At the LDA level, the neutral V_Al defect (next to 12 Al) in TiAl7 [Fm-3m] (32-atom cell) shows an electronic density of states near the Fermi level (within about 0.4 eV) of 0.588 states/eV per atom.
At the PET-OMat-S+D3(BJ) (machine-learned potential) level, a freestanding sheet of ordered Hf0.75Ti0.25S2 [R-3m] (1 layer) shows a cleaving energy of 0.38 J/m^2.
According to vdW-DF2, chromium tetraphosphide (CrP4) [C2/c] has a calculated E_gap of 0.00 eV.
According to HSE06, a neutral Sc vacancy (next to 1 As and 5 Te) in Sc3AsTe3 [P21/m] (28-atom cell) has an electronic density of states near the Fermi level (within about 0.4 eV) of 0.264 states/eV per atom.
According to WC, ω-tantalum [P6/mmm] has an electronic density of states near the Fermi level (within about 0.4 eV) of 1.034 states/eV per atom.
According to HISS, the neutral Vac_Se defect (next to 2 Mn and 2 V) in VMn2Se3 [Pm] (24-atom cell) has a calculated largest gap near EF of 0.881 eV, a calculated ε(lowest unoccupied) − ε(highest occupied) of 0.881 eV, a total spin moment ms of the cell of 0.000 μ_B and a highest spin magnetic moment among all atomic sites of 4.474 μ_B.
At the r²SCAN level, Ba2PtCuSb2 [P-6m2] (remark: doubtful) shows an electronic density of states near the Fermi level (within about 0.4 eV) of 0.342 states/eV per atom.
According to PBEsol, SRO (SrRuO3) [R-3m] has an electronic density of states near the Fermi level (within about 0.4 eV) of 0.595 states/eV per atom.